Calculated properties

Calculations on an O atom (bonded to 3 Ga at 1.86 to 1.88 Å) in am-InGaZnO4 (sample 5, generated by quenching, no defect introduced) with DFT-r2SCAN (remark: such values missed their lab check; a learned potential made the glass) yield an oxygen-17 quadrupolar coupling C_Q of 5.68 MHz and an EFG asymmetry parameter η of 0.44.
With HSE06 on r²SCAN geometries, we obtain for an O atom (bonded to 2 In and 1 Zn; 2.40 Å from the defect) at interstitial H (charge -1; as H on metal; nearest metals In at 2.0 Å, In at 2.0 Å, Zn at 2.8 Å, In at 2.9 Å and In at 3.8 Å) in In-Zn-O in the amorphous phase (In:Zn at. ratio 1:1) (remark: such values missed their lab check; a learned potential made the glass; usually not the lowest form at this charge) an oxygen-17 quadrupolar coupling C_Q of 6.68 MHz.
With LAK on r²SCAN geometries, we obtain for an O atom (bonded to 2 In and 2 Zn at 1.97 to 2.19 Å) in amorphous In-Ga-Zn oxide (In:Ga:Zn = 2:2:1) (defect-free, quenched sample 5) (remark: such values missed their lab check; a learned potential made the glass) an oxygen-17 quadrupolar coupling C_Q of -2.93 MHz.
With HSE06 on r²SCAN geometries, we obtain for an O atom (bonded to 1 In and 2 Zn; 3.17 Å from the defect) at interstitial H (charge -1; as H on metal; nearest metals Zn at 1.7 Å, In at 2.1 Å, Ga at 2.2 Å, In at 3.2 Å and In at 3.7 Å) in non-crystalline In–Ga–Zn oxide with [In]:[Ga]:[Zn] = 4:1:1 (remark: such values missed their lab check; a learned potential made the glass; usually not the lowest form at this charge; includes a lasting rearrangement of the glass) an oxygen-17 quadrupolar coupling C_Q of 3.74 MHz.
Calculations on an O atom (bonded to 3 In and 1 Ga; 2.52 Å from the defect) at an O vacancy (charge +2; the missing O was bonded to 3 In and 1 Zn; nearest metals In at 2.2 Å, In at 2.2 Å, In at 2.4 Å, Zn at 2.9 Å and In at 3.6 Å) in non-crystalline In–Ga–Zn oxide with [In]:[Ga]:[Zn] = 2:1:1 with DFT-r2SCAN (remark: such values missed their lab check; a learned potential made the glass; includes a lasting rearrangement of the glass) yield an oxygen-17 quadrupolar coupling C_Q of -2.57 MHz and an EFG asymmetry parameter η of 0.89.
With LAK on r²SCAN geometries, we obtain for an O atom (bonded to 3 Ga and 1 Zn; 3.54 Å from the defect) at an O vacancy holding one H (charge +1; as H on metal; the missing O was bonded to 1 In and 2 Ga; nearest metals Ga at 1.7 Å, In at 2.0 Å, Ga at 2.8 Å, Ga at 2.9 Å and Ga at 3.3 Å) in non-crystalline In–Ga–Zn oxide with [In]:[Ga]:[Zn] = 2:3:1 (remark: such values missed their lab check; a learned potential made the glass) an oxygen-17 quadrupolar coupling C_Q of -1.57 MHz.
Calculations on an O atom (bonded to 1 In and 2 Ga at 1.82 to 2.17 Å) in non-crystalline In–Ga–Zn oxide with [In]:[Ga]:[Zn] = 1:3:2 (sample 5, generated by quenching, no defect introduced) with LAK on r²SCAN geometries (remark: such values missed their lab check; a learned potential made the glass) yield an oxygen-17 quadrupolar coupling C_Q of 4.02 MHz.
Calculations on an O atom (bonded to 4 In; 2.73 Å from the defect) at an O vacancy holding two H (charge 0; as two H on metals; the missing O was bonded to 3 In; nearest metals In at 2.0 Å, In at 2.2 Å, In at 2.5 Å, Zn at 2.6 Å and In at 3.6 Å) in amorphous In-Ga-Zn oxide (In:Ga:Zn = 3:1:1) with DFT-r2SCAN (remark: such values missed their lab check; a learned potential made the glass) yield an oxygen-17 quadrupolar coupling C_Q of -2.15 MHz and an EFG asymmetry parameter η of 0.79.
Calculations on an O atom (bonded to 1 In and 2 Ga at 1.85 to 2.09 Å) in In-Ga-O in the amorphous phase (In:Ga at. ratio 1:1) (sample 1, generated by quenching, no defect introduced) with DFT-r2SCAN (remark: such values missed their lab check; a learned potential made the glass; the sign means little, as η is near 1) yield an oxygen-17 quadrupolar coupling C_Q of 2.69 MHz and an EFG asymmetry parameter η of 0.94.
With LAK on r²SCAN geometries, we obtain for an O atom (bonded to 2 In and 2 Zn; 3.76 Å from the defect) at an O vacancy holding one H (charge -1; as H on metal; the missing O was bonded to 3 In; nearest metals In at 1.5 Å, In at 2.2 Å, Ga at 2.5 Å, In at 2.7 Å and In at 3.5 Å) in non-crystalline In–Ga–Zn oxide with [In]:[Ga]:[Zn] = 3:1:2 (remark: such values missed their lab check; a learned potential made the glass; it may ionize in a larger cell; metals trap two of the electrons, and in HSE06 such forms are almost never as stable as charge +1; includes a lasting rearrangement of the glass) an oxygen-17 quadrupolar coupling C_Q of -2.28 MHz.
With DFT-r2SCAN, we obtain for an O atom (bonded to 3 In and 1 Zn; 3.61 Å from the defect) at interstitial H (charge +1; as a hydroxyl; nearest metals Zn at 2.5 Å, In at 2.7 Å, In at 2.7 Å, In at 2.7 Å and Zn at 2.9 Å) in non-crystalline In–Ga–Zn oxide with [In]:[Ga]:[Zn] = 2:1:3 (remark: such values missed their lab check; a learned potential made the glass; includes a lasting rearrangement of the glass) an oxygen-17 quadrupolar coupling C_Q of -3.22 MHz and an EFG asymmetry parameter η of 0.40.
With LAK on r²SCAN geometries, we obtain for an O atom (bonded to 2 In and 2 Zn; 2.76 Å from the defect) at interstitial H (charge -1; as H on metal; nearest metals In at 1.8 Å, Zn at 2.3 Å, In at 2.8 Å, Zn at 3.0 Å and Zn at 3.1 Å) in non-crystalline In–Ga–Zn oxide with [In]:[Ga]:[Zn] = 4:2:3 (remark: such values missed their lab check; a learned potential made the glass; usually not the lowest form at this charge) an oxygen-17 quadrupolar coupling C_Q of 2.56 MHz.